an O vacancy near the interface of amorphous Al2O3 on amorphous SiO2, 6.1 Å into the amorphous SiO2 from interface 1, total charge 0, reaction: among the atoms of Si-Si + H2, a step that breaks H-H and forms Si-H and Si-H / RPBE (remark: one path at one site in one model; may include a change elsewhere in the stack; not checked against measurements) / E$_{IS}$ − E(site⁰) − E(H$_{2}$, gas): 0.14 eV / energy of the reaction-path end point relative to the neutral site and H$_{2}$ at infinite separation: -2.40 eV
regular Zn–O bond near the interface between amorphous InGa$_{3}$Zn$_{2}$O$_{8}$ and amorphous Al$_{2}$O$_{3}$ on top of it, 1.6 Å into the amorphous InGa3Zn2O8 from interface 1, total charge 0, reaction: Zn-O + H2 → Zn-H + H-O / DFT-r2SCAN (remark: one path at one site in one model; not checked against measurements) / E$_{IS}$ − E(site⁰) − E(H$_{2}$, gas): 0.84 eV / transition-state energy relative to the isolated neutral site and gas-phase H$_{2}$: 1.30 eV / energy of the reaction-path end point relative to the neutral site and H$_{2}$ at infinite separation: 1.07 eV
an O vacancy near the interface of Si4O5N2 on Si(001), 4.7 Å into the amorphous Si4O5N2 from interface 1, total charge 0, reaction: among the atoms of Si-Si + H2, a step that breaks H-H and forms Si-H and Si-H / r²SCAN+rVV10 (remark: one path at one site in one model; may include a change elsewhere in the stack; not checked against measurements) / E$_{IS}$ − E(site⁰) − E(H$_{2}$, gas): 0.01 eV / energy of the reaction-path end point relative to the neutral site and H$_{2}$ at infinite separation: -2.56 eV
O vacancy near the amorphous SiO$_{2}$/amorphous InGaZnO$_{4}$ interface, 2.2 Å into the amorphous InGaZnO4 from interface 1, total charge 0, reaction: the O vacancy + H2 → 2 H on its cations / DFT-r2SCAN (remark: one path at one site in one model; may include a change elsewhere in the stack; not checked against measurements) / E$_{IS}$ − E(site⁰) − E(H$_{2}$, gas): 0.37 eV / transition-state energy relative to the isolated neutral site and gas-phase H$_{2}$: 1.04 eV / energy of the reaction-path end point relative to the neutral site and H$_{2}$ at infinite separation: 0.31 eV